Within PBEsol, CdTe (cadmium telluride) (F$\bar{4}$3m, no. 216) (biaxial tension, ε$_{xx}$ = ε$_{yy}$, σ$_{zz}$ = 0, z ⊥ (100)) is found to have a true stress averaged over the two in-plane directions at ε$_{biax}$ = 12% of 3.48 GPa, a true stress averaged over the two in-plane directions at ε$_{biax}$ = 14% of 3.96 GPa, a true stress averaged over the two in-plane directions at ε$_{biax}$ = 16% of 4.58 GPa and a true stress averaged over the two in-plane directions at ε$_{biax}$ = 18% of 5.18 GPa.
TaAl$_3$ (tantalum trialuminide) (I4/mmm, no. 139) (D0_22 structure, biaxial tension in (110) with ε₁₁ = ε₂₂, σ₃₃ = 0 along the plane normal) was studied in PBEsol, where its true stress averaged over the two in-plane directions at ε$_{biax}$ = 12% equals 22.9 GPa.
Within RPBE, ZrN (zirconium mononitride) (Fm$\bar{3}$m, no. 225) (biaxial tension, ε$_{xx}$ = ε$_{yy}$, σ$_{zz}$ = 0, z ⊥ (100)) is found to have a true stress averaged over the two in-plane directions at ε$_{biax}$ = 0.8% of 4.14 GPa, a true stress averaged over the two in-plane directions at ε$_{biax}$ = 2% of 9.64 GPa, a true stress averaged over the two in-plane directions at ε$_{biax}$ = 4% of 17.1 GPa, a true stress averaged over the two in-plane directions at ε$_{biax}$ = 6% of 22.6 GPa and a true stress averaged over the two in-plane directions at ε$_{biax}$ = 8% of 26.4 GPa.
Within r²SCAN, InAs (F-43m) (in biaxial tension in (100), equal strains in the plane, free along its normal) is found to have a true stress averaged over the two in-plane directions at ε$_{biax}$ = 0.8% of 0.61 GPa, a true stress averaged over the two in-plane directions at ε$_{biax}$ = 2% of 1.48 GPa, a true stress averaged over the two in-plane directions at ε$_{biax}$ = 4% of 2.74 GPa, a true stress averaged over the two in-plane directions at ε$_{biax}$ = 6% of 3.86 GPa, a true stress averaged over the two in-plane directions at ε$_{biax}$ = 8% of 4.84 GPa and a true stress averaged over the two in-plane directions at ε$_{biax}$ = 10% of 5.70 GPa.
NbAl3 (I4/mmm) (D022 structure, in biaxial tension in (110), equal strains in the plane, free along its normal) was studied in r²SCAN, where its true stress averaged over the two in-plane directions at ε$_{biax}$ = 0.8% equals 2.72 GPa, its true stress averaged over the two in-plane directions at ε$_{biax}$ = 2% equals 6.41 GPa, its true stress averaged over the two in-plane directions at ε$_{biax}$ = 4% equals 11.6 GPa, its true stress averaged over the two in-plane directions at ε$_{biax}$ = 6% equals 15.7 GPa, its true stress averaged over the two in-plane directions at ε$_{biax}$ = 8% equals 18.9 GPa and its true stress averaged over the two in-plane directions at ε$_{biax}$ = 10% equals 21.3 GPa.
Within PBEsol, GeTe (germanium monotelluride) (R3m, no. 160) (polar rhombohedral structure, in biaxial tension in (0001), equal strains in the plane, free along its normal) is found to have a true stress averaged over the two in-plane directions at ε$_{biax}$ = 0.8% of 0.80 GPa and a true stress averaged over the two in-plane directions at ε$_{biax}$ = 2% of 1.89 GPa.
Within RPBE, BAs (boron arsenide) (F$\bar{4}$3m, no. 216) (biaxial tension, ε$_{xx}$ = ε$_{yy}$, σ$_{zz}$ = 0, z ⊥ (111)) is found to have a true stress averaged over the two in-plane directions at ε$_{biax}$ = 0.8% of 2.59 GPa, a true stress averaged over the two in-plane directions at ε$_{biax}$ = 2% of 6.11 GPa, a true stress averaged over the two in-plane directions at ε$_{biax}$ = 4% of 11.1 GPa, a true stress averaged over the two in-plane directions at ε$_{biax}$ = 6% of 15.1 GPa, a true stress averaged over the two in-plane directions at ε$_{biax}$ = 8% of 18.2 GPa and a true stress averaged over the two in-plane directions at ε$_{biax}$ = 10% of 20.6 GPa.